Calculated properties

[r2SCAN + SOC] BaPbO2 (P2_1/c, no. 14): valence-band spin splitting = 0.00 meV, valence-band spin-splitting constant = 0.00 eV Å, spin-orbit-induced spin splitting in the conduction band = 0.00 meV, spin-splitting coefficient α for conduction electrons = 0.00 eV Å
[r2SCAN meta-GGA] Ce3Nd4SmN8 (R-3m): μ_tot (excl. Nd 4f and Sm 4f moments) = 0.00 μB per formula unit
[r2SCAN meta-GGA] Pd8Zn2Al (C2/m, no. 12): intensity reflection coefficient at 450 nm = 55 %, intensity reflection coefficient at 550 nm = 60 %, intensity reflection coefficient at 633 nm = 63 %, intensity reflection coefficient at 650 nm = 64 %
[r2SCAN meta-GGA] TaNiAu2 (P4mm, no. 99): mean Bader charge on tantalum atoms = 1.10 e, mean Bader charge on nickel atoms = -0.32 e, mean Bader charge on gold atoms = -0.39 e
[r2SCAN+U] CrWO4 (P21/c): G = 115 GPa, Young's modulus = 297 GPa, Poisson's ratio σ = 0.29, theoretical density = 7.74 g/cc, bulk modulus = 237 GPa, Ranganathan–Ostoja-Starzewski anisotropy index = 1.5
[r2SCAN meta-GGA] Mg8Pd2In (C2/m, no. 12): V/N = 19.8 Å^3/atom
[r2SCAN+U+rVV10] TlCrBrCl2 (P4/mmm, no. 123): ⟨V_Bader⟩(Tl) = 30.6 Å^3, ⟨V_Bader⟩(Cr) = 11.1 Å^3, ⟨V_Bader⟩(Br) = 31.0 Å^3, ⟨V_Bader⟩(Cl) = 26.9 Å^3
[r2SCAN meta-GGA] SrHo2CuO5 (Pnma): dNN(Cu–O) = 1.95 Å, dNN(Ho–O) = 2.25 Å, dNN(Sr–O) = 2.45 Å
[r2SCAN meta-GGA] YAlO2S (P4mm): splitting of the top two valence bands = 0.00 eV
[r2SCAN+rVV10] KSrSbS4 (P2_1/m, no. 11): formation energy relative to the convex hull = 25 meV/atom, cohesive energy = 3.77 eV/atom, theoretical density = 3.14 g/cc, formation energy with SOC = -1.195 eV/atom
[r2SCAN meta-GGA] RaTiSi3O9 (P-6c2, no. 188): ΔHf = -3.19 eV/atom
[r2SCAN meta-GGA] CuPO3 (C2/m, no. 12): m*_DOS (electrons) = 0.80 m₀, effective density of states at the conduction band edge at 300 K = 1.8e+19 cm⁻³, energy separation to the next conduction band = 2.78 eV, effective mass of holes = 7.8 m₀, hole density-of-states effective mass = 16 m₀, effective density of states in the valence band at 300 K = 1.7e+21 cm⁻³